First-principles data

We ran DFT-r2SCAN on the (111) facet of W-Tc compound WTc₃ [P4₂/mmc] and found that its electron work function is 4.4 eV. When magnesium zinc selenide (MgZn₃Se₄) [P4̄3m] is calculated with DFT-r2SCAN, the bulk modulus K is 61 GPa.